DFT results

- GaScAl$_{2}$B$_{2}$N$_{6}$ (Cm): GGA-PBE average distance between Al and its 4 nearest neighbours 1.873 angstrom, average distance between Sc and its 4 nearest neighbours 2.125 angstrom
- In$_{2}$AlN$_{3}$ (Cm): GGA-PBE average distance between Al and its 4 nearest neighbours 1.942 angstrom